First-principles data

[DD-PBE0 on HSE06 geometries] diamond cubic elemental silicon, substitutional Al atom complexed with a substitutional Te atom (AlSi–TeSi), charge 0, spin 1/2, about C3v symmetry, nucleus: Si with 4 Si at 2.36 Å, 4.49 Å from the atom with the most spin, mean of 3 alike (remark: the cell is far too small for this state): site spin magnetisation (Voronoi-cell integration) = 0.003 electrons
[DD-PBE0 on HSE06 geometries] monoclinic hafnium(IV) oxide in P2_1/c, #14, Ca on the Hf site complexed with W on the Hf site (CaHf–WHf), charge -2, spin 1, about C1 symmetry, nucleus: Hf with 7 O at 2.04 to 2.24 Å, 3.4 Å from the atom with the most spin: site spin magnetisation (Voronoi-cell integration) = 0.006 electrons
[PBEsol on HSE06 geometries] 3C-carborundum, P on the Si site complexed with a missing C atom (PSi–VC), 3C polytype, charge +2, spin 1/2, about C3v symmetry, nucleus: P with 3 C at 1.82 Å, part of the defect and with the most spin: site spin magnetisation (Voronoi-cell integration) = 0.300 electrons